First-principles data

Formula	Symmetry	Case	Method	Remark	Result
C_i point defect near the interface of a-HfO₂ on a-InGaZn₄O₇	-	4.3 Å into the amorphous HfO2 from interface 1, bonded to 3 O at charge +4, bonded to 1 Hf + 2 O at charge +2	DFT-HSE06	one site in one model; a metastable level; includes a wider rearrangement of the stack; not converged with the cell's size; this method missed its lab check; includes rebonding	vertical CTL (+2 → +3) referenced to the VBM of a-InGaZn₄O₇ 0.21 eV; E_relax after vertical transition (+2 → +3) 2.19 eV; configuration coordinate displacement ΔQ for the +3/+2 transition 8.8 amu^½ Å
SiH2I2 adsorbed on a free monolayer of WSe2	-	coverage 0.66 per nm², intact	r2SCAN+rVV10	not checked against measurements	adsorption energy, negative when adsorption is favourable -0.43 eV
water-induced Zr–O bond scission in aqueous Zr(OH)₃-OZr(OH)₃ (a molecular model of ZrO₂)	-	no further explicit waters, etchant at 1 mol/L, hydrolysis	ωB97M-V/C-PCM//B3LYP-D4	this method missed its lab check; includes the metal's uptake of water; the metal may hold too few waters; forms with a further bridge, which can be much lower, were left out	relative Gibbs energy of the pre-reactive complex (25 °C, separated reactants as zero) -31.9 kJ mol⁻¹; ΔG‡ (Zr–O cleavage, 25 °C, vs. separated reactants) 32.3 kJ mol⁻¹; product-complex free energy at 25 °C, referenced to the free reactants 40.8 kJ mol⁻¹
amorphous Ga-Zn oxide (Ga:Zn = 5:1)	-	Ga atom (bonded to 4 O at 1.84 to 1.88 Å) (the lower in coupling of 2 such), defect-free, quenched sample 3	HSE06 on r2SCAN geometries	such values missed their lab check; a learned potential made the glass	C_Q(⁷¹Ga) -8.7 MHz
the reaction Si3H8* → SiH3SiH2* + SiH3* on Ni/Si-terminated NiSi(111) precovered with 1.9 Me-amd per nm²	-	1.54 nm² cell, Me-amd: N,N'-dimethylacetamidinate	optB88-vdW//rev-vdW-DF2	not checked against measurements; the layer rearranges into a higher form than its reference, and a lower one may exist; an adsorbed state may be short-lived; it may split as it lands; the search may have missed a lower arrangement of the layer	energy of reaction with all species adsorbed separately -1.20 eV
unmodified RuAl (110) surface	-	ordered monolayer of the carboxylic acid C11H5F17O2 (R-COOH → RCOO* + ½ H2, R = 1H,1H,2H,2H-perfluorodecyl), 3.19 molecules per nm², 2 per cell	rev-vdW-DF2	not checked against measurements; r2SCAN+rVV10's magnetism here may be an artefact	reaction energy per molecule relative to the uncoated surface and gas-phase molecules (negative = favorable) -1.94 eV; area-normalised energy of reaction between the uncoated substrate and the vapour (negative when exothermic) -6.2 eV/nm²; work function Φ of the uncoated substrate 4.97 eV
α-quartz SiO₂	-	mercury replacing silicon (Hg_Si), charge -1, spin 1/2, about C2 symmetry, nucleus: Si with 4 O at 1.60 to 1.62 Å, 6.23 Å from the atom with the most spin, mean of 2 alike	DFT-HSE06	-	integrated spin magnetization in the atom's Voronoi volume 0.001 electrons
sixfold-coordinated site on the α-AlF₃ (011̄2) surface	-	reaction Al* + 3 F* + Hhfac(g) → Al vacancy + AlF2(hfac)(g) + HF(g) at a top Al atom (originally bonded to 6 F), 1.92 nm² cell	RPBE//r2SCAN+rVV10	r2SCAN+rVV10 missed its lab check on which materials etch	energy of the overall reaction per atom removed 2.67 eV
a-InGaZnO (In:Ga:Zn = 2:1:3)	-	Zn atom (bonded to 4 O; 3.95 Å from the defect) at interstitial H (charge -1; as a hydroxyl; nearest metals Zn at 2.4 Å, Zn at 2.5 Å, Ga at 2.5 Å, In at 2.8 Å and Ga at 3.0 Å)	LAK on r2SCAN geometries	such values missed their lab check; a learned potential made the glass; metals trap two of the electrons, and in HSE06 such forms are almost never as stable as charge +1; includes a lasting rearrangement of the glass	⁶⁷Zn quadrupole coupling constant (C_Q) 19.1 MHz
S on N's site with added H near the interface of Si3N4 on the polar faces of GaN	-	3.9 Å into the GaN from interface 1, the Ga face, (0001), of GaN against Si3N4	DFT-r2SCAN	one site in one model; shallow levels aren't counted	stable defect charge at EF − EV = 0, with EV that of GaN 2 e; stable charge state at the CBM of GaN 0.00 e
ZrSi2	Cmcm	Rh on Si's site, the lowest of the inequivalent sites	PBEsol on r2SCAN geometries	not checked against measurements	solution energy of Rh relative to bulk Rh and bulk Si -0.25 eV
MoP	No. 187	vacancy-mediated hafnium diffusion, on Mo's site, paired with a vacancy of Mo	RPBE on r2SCAN geometries	not checked against measurements; a structure wasn't relaxed in its final electronic state	solute–vacancy binding energy (positive = attractive) 0.04 eV